Simulation summary

- Ba<sub>2</sub>RhO<sub>4</sub> (101) (#139), outermost layer a half layer of Ba, subsurface O: DFT (r2SCAN) average surface formation energy 1.04 J m-2, mean surface stress (f<sub>xx</sub> + f<sub>yy</sub>)/2 (tension positive) 1.6 N/m
- SrIn<sub>4</sub> (101) (#139), outermost layer Sr, subsurface In and, on the other side, outermost layer In, subsurface In and In: DFT (r2SCAN) average surface formation energy 0.57 J m-2, mean surface stress (f<sub>xx</sub> + f<sub>yy</sub>)/2 (tension positive) 0.8 N/m
- Sc<sub>3</sub>MgRu<sub>2</sub> (100) (#123), outermost layer 3 Sc, subsurface MgRu<sub>2</sub> and, on the other side, outermost layer MgRu<sub>2</sub>, subsurface 3 Sc: DFT (r2SCAN) average surface formation energy 1.92 J m-2, mean surface stress (f<sub>xx</sub> + f<sub>yy</sub>)/2 (tension positive) 1.1 N/m
- anti-Th3P4-type Tb<sub>4</sub>Bi<sub>3</sub> (110), outermost layer Bi, subsurface Tb and, on the other side, outermost layer Tb, subsurface Bi: r²SCAN+rVV10 average surface formation energy 1.09 J m-2, mean surface stress (f<sub>xx</sub> + f<sub>yy</sub>)/2 (tension positive) 0.6 N/m
- Sc<sub>3</sub>ZrSn<sub>2</sub>C<sub>2</sub> (0001) (#156), outermost layer Sc, subsurface C, Sc, Sn and Zr and, on the other side, outermost layer Sn, subsurface Sc, C and Zr: DFT (r2SCAN) average surface formation energy 1.75 J m-2, mean surface stress (f<sub>xx</sub> + f<sub>yy</sub>)/2 (tension positive) 1.0 N/m
- Mn6Ge2B (P-62m), (0001) surface, ending in Mn3B over Mn3Ge2 and, on the other side, ending in Mn3Ge2 over Mn3B: DFT (r2SCAN) average surface formation energy 1.76 J m-2, mean surface stress (f<sub>xx</sub> + f<sub>yy</sub>)/2 (tension positive) 1.5 N/m
- LaFeRhGe2 (I-4m2), (101) surface, ending in Fe over Ge and, on the other side, ending in La over Rh: DFT (r2SCAN) average surface formation energy 1.41 J m-2, mean surface stress (f<sub>xx</sub> + f<sub>yy</sub>)/2 (tension positive) 0.5 N/m
- Ca6In2O (Fm-3m), (110) surface, ending in half a plane of Ca over 2 Ca and, on the other side, ending in half a plane of Ca over Ca2In2O: DFT (r2SCAN) average surface formation energy 0.72 J m-2, mean surface stress (f<sub>xx</sub> + f<sub>yy</sub>)/2 (tension positive) 0.5 N/m
- C15 LuFe2 (Fd-3m), (110) surface, ending in Fe over LuFe and, on the other side, ending in LuFe over Fe: DFT (r2SCAN) average surface formation energy 1.83 J m-2, mean surface stress (f<sub>xx</sub> + f<sub>yy</sub>)/2 (tension positive) 0.6 N/m
- NiPd<sub>3</sub>Si<sub>4</sub> (100) (#11), outermost layer Si, subsurface Si and Ni<sub>2</sub>Pd<sub>2</sub> and, on the other side, outermost layer Si, subsurface Si and 4 Pd: DFT (r2SCAN) average surface formation energy 1.79 J m-2, mean surface stress (f<sub>xx</sub> + f<sub>yy</sub>)/2 (tension positive) 1.8 N/m
- Ta<sub>3</sub>Pd<sub>2</sub> (103) (#139), outermost layer Ta, subsurface Ta and Pd and, on the other side, outermost layer Ta, subsurface Pd: DFT (r2SCAN) average surface formation energy 2.63 J m-2, mean surface stress (f<sub>xx</sub> + f<sub>yy</sub>)/2 (tension positive) 2.3 N/m
- Nb<sub>5</sub>Ge<sub>3</sub> (110) (#140), outermost layer 2 Ge, subsurface 2 Nb and, on the other side, outermost layer 2 Nb, subsurface Ge: DFT (r2SCAN) average surface formation energy 2.31 J m-2, mean surface stress (f<sub>xx</sub> + f<sub>yy</sub>)/2 (tension positive) 2.9 N/m